Simulation summary

At the DFT-r2SCAN level, He bound to the Al vacancy in IrAl (Pm-3m) (He next to 8 Ir and 6 Al) (remark: the real crystal is probably full of vacancies, unlike this ideal one) shows a shortest helium-iridium distance of 2.63 Å, a shortest helium-aluminum distance of 2.93 Å and an off-center displacement of He from the vacancy at the nearest ideal Al site of 0.00 Å.